DFT results

ZrO$_{2}$ (#136), temperature: 600
functional: Boltzmann equation in PET-MAD (on a structure that the potential relaxed and DFT didn't)
MLIP-BTE mean free path Λ$_{50}$ at 50% thermal conductivity accumulation at 600 K: 9.3 nm